First-principles data

DFT (LDA) gives Zr2Si (I4/mcm) (+1.6% biaxial strain in the (001) plane, other dimensions held) a density of states within about 0.2 eV of the Fermi level of 0.512 states/eV per atom.
optB88-vdW predicts that In₂S₂Te (Immm) has a density of states within about 0.2 eV of the Fermi level of 0.390 states/eV per atom.
SCAN gives intermetallic MgZr₃ (Pm3̄m) a density of states within about 0.2 eV of the Fermi level of 1.085 states/eV per atom.
r²SCAN+rVV10 gives tin molybdenum sulfide (SnMoS₄) (Cm) a density of states within about 0.2 eV of the Fermi level of 0.300 states/eV per atom.
WC+SOC predicts that intermetallic Au₃Cu (P4/mmm) has a density of states within about 0.2 eV of the Fermi level of 0.309 states/eV per atom and a mean Fermi velocity of 10.31 10⁵ m/s.
DFT-HSE06 predicts that TaVGa (Imma) (+1% biaxial strain in the (100) plane, other dimensions held) has a density of states within about 0.2 eV of the Fermi level of 0.497 states/eV per atom, an energy relative to the unstrained cell of 4.466 meV/atom and a mean in-plane stress, positive in tension of 4.592 GPa.
DFT-r2SCAN gives calcium silver phosphide (CaAg₄P₂) (Cmmm) ((001) biaxial strain, ε = +0.8%) a density of states within about 0.2 eV of the Fermi level of 0.246 states/eV per atom, an energy relative to the unstrained cell of 0.934 meV/atom and a mean in-plane stress, positive in tension of 0.984 GPa.
LAK predicts that Ta2CSb (P63/mmc) has a density of states within about 0.2 eV of the Fermi level of 0.413 states/eV per atom.